First-principles data

Task: estimate the DFT (r2SCAN) result for La2PtZn3Ge4 [P-4m2].
Answer: absorption of a small sphere in water (400 to 700 nm) 14 μm²/μm³ and absorption of a small sphere in water (700 to 1350 nm) 4.0 μm²/μm³

Q: What does DFT (r2SCAN) give for Bi2Pd8Si [C2/m]?
A: The absorption of a small sphere in water (400 to 700 nm) is 20 μm²/μm³ and the absorption of a small sphere in water (700 to 1350 nm) is 5.2 μm²/μm³.